{"compound": "gaseous SnF3", "system": "name: tin trifluoride", "method": "G0W0@ωB97X-D3(BJ)//ωB97X-D3(BJ)", "remark": "not checked against measurements", "binding energy of occupied level 1 counted down from the HOMO, degenerate levels counted once [eV]": 11.5, "binding energy of occupied level 2 counted down from the HOMO, degenerate levels counted once [eV]": 14.9, "binding energy of occupied level 3 counted down from the HOMO, degenerate levels counted once [eV]": 15.3, "binding energy of occupied level 4 counted down from the HOMO, degenerate levels counted once [eV]": 15.8, "binding energy of occupied level 5 counted down from the HOMO, degenerate levels counted once [eV]": 16.4, "binding energy of occupied level 6 counted down from the HOMO, degenerate levels counted once [eV]": 18.2}
{"compound": "CH₄ on Al-terminated NiAl(100)", "method": "r²SCAN+rVV10//rev-vdW-DF2", "remark": "the same calculation in rev-vdW-DF2 missed its lab check on binding energies", "ΔG of adsorption at 200 °C and a pressure of 10 Pa, harmonic adsorbate model [eV]": 0.68, "ΔG of adsorption at 300 °C and a pressure of 10 Pa, harmonic adsorbate model [eV]": 0.83, "ΔG of adsorption at 400 °C and a pressure of 10 Pa, harmonic adsorbate model [eV]": 0.97}
{"compound": "4H-carborundum", "system": "pair made of a F substitutional on C and a Sc substitutional on Si, 4H phase, charge state 0, on the C site coordinated by 4 Si at 1.89 Å and the Si site coordinated by 4 C at 1.89 to 1.90 Å", "method": "r²SCAN", "remark": "such values missed their lab check", "defect-induced change in the 1s binding energy of one carbon atom 5.0 Å from the center of the defect (initial-state model, relative to the perfect crystal) [eV]": 0.34}
{"compound": "Ga_Hf near the a-HfO₂/a-InGa₃Zn₂O₈ interface", "system": "site in the amorphous HfO₂ film, 1.5 Å off interface 2, CN = 6 (O)", "method": "HSE", "remark": "one site in one model; involves a charge at which the stack's own anions bond to each other; this method missed its lab check", "trap energy E_T − E_V for the +1/-1 transition, with respect to the a-InGa₃Zn₂O₈ valence band [eV]": 1.33, "CTL (+1/-1) depth below the a-InGa₃Zn₂O₈ CBM [eV]": 1.53, "trap energy E_T − E_V for the +1/-1 transition, with respect to the a-HfO₂ valence band [eV]": 1.26, "CTL (+1/-1) depth below the a-HfO₂ CBM [eV]": 4.30}
{"compound": "t-hafnium dioxide", "system": "Ni substitutional on Hf", "method": "HSE", "remark": "a further charge may be stable; this method missed its lab check", "highest stable charge q [e]": 6, "lower end of the stable charge-state range [e]": -4}
{"compound": "gaseous FeH2(CO)2", "system": "name: dicarbonyldihydridoiron", "method": "binary-encounter-Bethe (BEB) theory on G0W0 levels//ωB97X-D3(BJ)", "remark": "not checked against measurements", "⟨σ_ion v⟩ for Maxwellian electrons at kT_e = 2 eV [m³/s]": 3.1e-16, "⟨σ_ion v⟩ for Maxwellian electrons at kT_e = 3 eV [m³/s]": 2.2e-15, "⟨σ_ion v⟩ for Maxwellian electrons at kT_e = 5 eV [m³/s]": 1.4e-14, "⟨σ_ion v⟩ for Maxwellian electrons at kT_e = 10 eV [m³/s]": 7e-14}
{"compound": "amorphous gallium-zinc oxide (2:1 Ga:Zn)", "system": "O atom (of a hydroxyl; neighbours Zn at 1.91 Å (which has 4 O), Ga at 2.03 Å (5 O); H at 0.974 Å; 0.97 Å from the defect) at interstitial H (charge +1; as a hydroxyl; nearest metals Zn at 2.4 Å, Zn at 2.5 Å, Ga at 2.6 Å, Zn at 2.7 Å and Ga at 3.0 Å), 1 eV line broadening, absolute energy scale set by the measured peak of ZnO", "method": "LAK with a full core hole on r²SCAN geometries", "remark": "not checked against measurements; a learned potential made the glass; includes a lasting rearrangement of the glass", "O K-edge XANES peak height (absolute cross section, peak 1 of 2) [Mb]": 1.21, "maximum cross-section σ_max of O K-edge absorption peak 2 of 2 [Mb]": 0.44}
{"compound": "bare GaAs(001)-β2(2×4)", "system": "reaction CCl4(g) → CCl3* + Cl* (dissociative adsorption; CCl3 goes to the As atom and Cl to the Ga atom) at a threefold atom at the trench's edge and the dimer atom that it bears (bare Ga and bare As), in-plane supercell area 2.55 nm²", "method": "HSE06-D3(BJ)//r²SCAN+rVV10", "remark": "r2SCAN+rVV10 missed its lab check on barriers; a carrier lies partly on the slab's underside; a spin crossing wasn't calculated; a structure isn't fully relaxed; its electronic state is in doubt; the path was followed in a higher electronic state", "energy barrier measured from the adsorbed state [eV]": 0.58, "transition-state energy relative to the separated reactants [eV]": -0.08, "reverse activation barrier E_a(rev) [eV]": 2.38, "effective energy barrier (largest climb from any state to any later state on the path) [eV]": 0.58}